DFT results

1. orthorhombic indium monoselenide (InSe) (Pnnm): DFT-LDA V/N 24.9 Å³/atom
2. tetragonal As1 Ga2 In1 Sb2 (I-4m2), Cd on the In site (Cd_In), on 1 of 5 sublattice sites: MACE-MPA-0 (machine-learned potential) substitutional energy 0.16 eV